{"formula": "GaN", "case": "F–Mn complex (F_N–Mn_Ga), charge +1, spin 5/2, about Cs symmetry, nucleus: Ga with 4 N at 1.90 to 1.97 Å, 3.2 Å from the atom with the most spin, mean of 2 alike", "xc": "DD-PBE0 on HSE06 geometries", "remark": "the sign means little, as η is near 1", "quadrupole coupling eQVzz/h of ⁶⁹Ga [MHz]": 11.5}